Calculated properties

ScInGe2O7 (C2) (on the lattice of YScGe2O7) was studied in PBEsol (remark: without LO-TO splitting), where its maximum zone-center phonon frequency (no LO-TO splitting) equals 941 1/cm.
Within MACE-MPA-0 (machine-learned potential), ZnMn3C (Pm-3m) (+2.4% biaxial strain in the (110) plane, other dimensions held) (remark: without LO-TO splitting) is found to have a maximum zone-center phonon frequency (no LO-TO splitting) of 564 1/cm.
La2O2Te (P-3m1) was studied in SevenNet-l3i5 (machine-learned potential) (remark: without LO-TO splitting), where its maximum zone-center phonon frequency (no LO-TO splitting) equals 353 1/cm.
Within optPBE-vdW, CuHf3 (P4/mmm) (remark: without LO-TO splitting) is found to have a maximum zone-center phonon frequency (no LO-TO splitting) of 153 1/cm.